{"formula": "HfAlC2 (hafnium aluminum carbide)", "sg": "R-3m", "xc": "optB88-vdW", "volume per atom [Å3/atom]": 11.3}